First-principles data

copper mercury indium selenide (Cu2HgIn2Se5) (Cm, #8) / r2SCAN+D3(BJ)-ATM (remark: doubtful: it includes the strain energy of another functional's geometry) / formation energy from the elements: -0.48 eV per atom
Hf3Pd2Ni2P4 (Pm) / PBEsol+DMFT / largest lasting magnetic moment of any d shell in the paramagnetic regime: 0.015 μ_B / max. d-shell μ_inst: 0.995 μ_B / mass enhancement factor: 1.074
UPt4Sn intermetallic (F-43m, #216) / HSE06 / magnetization M: 0.38 Bohr magnetons per atom
VRe intermetallic (Imma, #74) / r2SCAN / bulk modulus B: 299 GPa
Mn7Sn intermetallic (Fm-3m, #225) / LDA / magnetization M: 2.87 Bohr magnetons per atom
magnesium silver aluminum telluride (Mg2AgAlTe4) (I-42m, #121) / HSE06 / me*: 0.16 m0
zirconium carbide (ZrC12) (Fm-3m, #225), on the lattice of ZrB12 / r2SCAN / electronic density of states near the Fermi level (within about 0.4 eV): 0.476 states/eV per atom
ZnSnSSe (P63mc, #186), +1% biaxial strain in the (0001) plane / revM11 / calculated bandgap energy: 5.18 eV
LaRu2SiP (I4mm, #107), on the lattice of SrRu2SiP / r2SCAN / electronic density of states near the Fermi level (within about 0.2 eV): 0.438 states/eV per atom
TaNi (Pm-3m), on the lattice of TaCu / PBEsol / magnetization M: 0.00 Bohr magnetons per atom
iron cobalt silicide (Fe3CoSi4) (R3, #146), +1.2% biaxial strain in the (0001) plane / MACE-MPA-0 (machine-learned potential) / strain-induced change in total energy: 3.867 meV atom⁻¹ / average of the two in-plane principal stresses (tension taken as positive): 4.718 GPa
C5H7N3O3 (P21/c, #14), at 2 GPa / r2SCAN+D3(BJ) / lowest optical phonon frequency at Γ (imaginary shown as negative): 38.83 cm⁻¹
InMgTiCl6 (P312) / PBEsol / crystallographic density Dx: 2.806 g/cm^3 / average distance from each atom to its closest neighbor: 2.493 Å / unit-cell edge length a: 6.378 Å / avg. NN distance at the Mg site (6 neighbors): 2.488 Å
ScPd (Cmmm) / HSE06 / electronic density of states near the Fermi level (within about 0.4 eV): 0.486 states/eV per atom
ReW2S6 (Cm) / r2SCAN+D3(BJ) / avg. NN distance at the Re site (6 neighbors): 2.389 Å
niobium vanadium oxide (NbVO5) (Cc, #9), +3% uniaxial strain along [010] / PBEsol / mean atomic volume: 11.3 Å3/atom
Kr (P63/mmc, #194) / rVV10 / mean atomic volume: 42.3 Å3/atom
Cd2Zn2STe3 (R3m, #160) / r2SCAN / mean atomic volume: 29.4 Å3/atom
indium copper oxide (InCuO) (Cmme, #67), at 5 GPa / PBEsol / unit-cell edge length a: 6.028 Å / lattice parameter b: 8.832 Å / c-axis lattice parameter: 3.323 Å / crystallographic density Dx: 7.298 g/cm^3 / average distance from each atom to its closest neighbor: 1.988 Å / minimum first-shell distance around O: 1.836 Å
zinc nickel oxide (ZnNiO2) (Pmmm, #47) / MN15 / calculated bandgap energy: 5.46 eV
scandium hafnium phosphide (ScHfP2) (R-3m, #166) / HSE06 / calculated bandgap energy: 0.00 eV
cobalt tin fluoride (CoSnF6) (I4/m, #87), spins alternating (101) planes / PBEsol / average distance from each atom to its closest neighbor: 1.992 Å
LiAg2SbCl6 (R3, #146) / HSE06 (remark: doubtful: it includes the strain energy of another functional's geometry) / formation energy from the elements: -0.94 eV per atom
magnesium mercury selenide (Mg4HgSe5) (I4/mmm, #139) / r2SCAN / mean atomic volume: 21.3 Å3/atom